Calculated properties

With r2SCAN+rVV10, we obtain for Pb₅AuCl₁₂ (C2/m) a mean Bader charge (Pb) of 1.33 e, a mean Bader charge (Au) of 0.73 e and a mean Bader charge (Cl) of -0.62 e. With r²SCAN, we obtain for Y3Pd5 (Cmcm) (remark: metallic, and in good metals electrons carry most of the heat) an electronic thermal conductivity by Wiedemann Franz at 300 K of 34 W/(m K), a bulk over shear modulus of 4.15, a longitudinal sound speed of 4.10 km/s, a transverse sound speed of 1.75 km/s, a mean sound speed of 1.98 km/s, a Debye temperature of 218 K and a minimum lattice thermal conductivity of 0.58 W/(m K). With r²SCAN, we obtain for alpha-P₃N₅ (C2/c) an elastic constant (C44) of 115 GPa, an elastic constant (C55) of 125 GPa, an elastic constant (C66) of 113 GPa, an elastic constant (C15) of -43.8 GPa, an elastic constant (C25) of -13.2 GPa and an elastic constant (C35) of -25.3 GPa. With r²SCAN, we obtain for TaNb4Se2S2 (C2/m) a mean Bader charge (Ta) of 0.50 e, a mean Bader charge (Nb) of 1.01 e, a mean Bader charge (Se) of -1.02 e and a mean Bader charge (S) of -1.25 e. Calculations on Ta2NbW (P4/mmm) with r²SCAN yield a field gradient Vzz (Ta) of 11.4 ×10²¹ V/m², a field gradient's asymmetry (Ta) of 0.88, a quadrupole coupling size (Ta) of 874 MHz, a highest NQR line (Ta) of 172 MHz, a field gradient Vzz (Nb) of 0.28 ×10²¹ V/m² and a field gradient's asymmetry (Nb) of 0.00. With r²SCAN, we obtain for LaPdHg (P6̄2m) an elastic constant (C11) of 114 GPa, an elastic constant (C12) of 68.7 GPa, an elastic constant (C13) of 68.6 GPa, an elastic constant (C33) of 102 GPa and an elastic constant (C44) of 31.0 GPa. With r²SCAN, we obtain for BaMgSn (P6₃/mmc) a nearest neighbours (Mg–Sn) of 2.89 Å and a nearest neighbours (Ba–Mg) of 3.77 Å. With r2SCAN+rVV10 shifted to the HSE06 gap, we obtain for CsGaGeSe3 (Cmcm) a refractive index at long wavelengths of 2.93, an electronic permittivity of 8.56, a refractive index at 589 nm of 2.81, a birefringence at long wavelengths of 0.848, a birefringence at 589 nm of 0.324 and an onset of direct absorption at 1 per μm of 1.41 eV. Calculations on Ca₄PI₅ (C2/m) with r2SCAN+rVV10 yield a field gradient Vzz (P) of -0.44 ×10²¹ V/m² and a field gradient's asymmetry (P) of 0.03. With r²SCAN, we obtain for Ir₂PdAl₈ (Immm) a volume of 15.1 Å³ per atom. With r²SCAN, we obtain for V₈Cr₂Ir (C2/m) an interband ε2 (0.5 eV) of 89, an interband ε2 (0.75 eV) of 66, an interband ε2 (1 eV) of 46, an interband ε2 (1.25 eV) of 42, an interband ε2 (1.5 eV) of 38 and an interband ε2 (2 eV) of 30. Calculations on Bi₂OS₂ (P4/nmm) with r2SCAN+rVV10 yield an electron mass (in the ab plane) of 0.17 m_e and an electron mass (along c) of 23 m_e. Calculations on 119Sn Mössbauer spectroscopy of CaCu₆Sn₂ (P4/mmm) with r²SCAN yield an isomer shift against CaSnO3 or SnO2 (Sn) of 1.78 mm/s, a quadrupole splitting (Sn) of -0.81 mm/s, a field gradient Vzz (Sn) of 9.75 ×10²¹ V/m² and a field gradient's asymmetry (Sn) of 0.00. Calculations on Ti₃CSb (Cmcm) with r²SCAN yield a states at Fermi level with spin-orbit coupling of 0.56 per eV per atom. With r²SCAN, we obtain for Sr₂Ir₅Ge₄ (Fmmm) a reflectance (450 nm) of 43 %, a reflectance (550 nm) of 51 %, a reflectance (633 nm) of 57 % and a reflectance (650 nm) of 58 %. With r2SCAN+rVV10, we obtain for Y5BiTe4 (I4/mmm) a mean Bader charge (Y) of 1.65 e, a mean Bader charge (Bi) of -1.79 e and a mean Bader charge (Te) of -1.61 e. With r²SCAN, we obtain for CaYCuS3 (Pnma) a field gradient Vzz (Ca) of 2.17 ×10²¹ V/m², a field gradient's asymmetry (Ca) of 0.42, a quadrupole coupling size (Ca) of 2.14 MHz, a highest NQR line (Ca) of 0.450 MHz, a field gradient Vzz (Y) of 0.38 ×10²¹ V/m² and a field gradient's asymmetry (Y) of 0.73. Calculations on Y₂MgPd (P4/mmm) with r²SCAN yield an absorption of a small sphere in water (400 to 700 nm) of 28 μm²/μm³ and an absorption of a small sphere in water (700 to 1350 nm) of 7.3 μm²/μm³. With r²SCAN, we obtain for Hf2TiC2 (C2/m) a states at the Fermi level of 0.33 per eV per atom. With r²SCAN, we obtain for CrB-type ThRh a field gradient Vzz (Th) of -10.3 ×10²¹ V/m², a field gradient's asymmetry (Th) of 0.35, a quadrupole coupling size (Th) of 771 MHz, a highest NQR line (Th) of 226 MHz, a field gradient Vzz (Rh) of -12.2 ×10²¹ V/m² and a field gradient's asymmetry (Rh) of 0.41. With r²SCAN, we obtain for TbDyCu₂O₄ (P3̄m1) a distance to the next valence band of 0.00 eV. With r²SCAN, we obtain for Ta4CoSi (P4/mcc) a colour CIELAB (L*) of 78, a colour CIELAB (a*) of 0.00, a colour CIELAB (b*) of -1 and a colour CIELAB (C*) of 1. Calculations on BiFeO₄ (I4₁/a) with r2SCAN+U yield a magnetic moment of 0.00 μB per atom. With r²SCAN, we obtain for Ba₂Pt₄GeAs₃ (P4̄m2) a nearest neighbours (Pt–As) of 2.55 Å, a nearest neighbours (Pt–Ge) of 2.55 Å and a nearest neighbours (Ba–Ge) of 3.39 Å.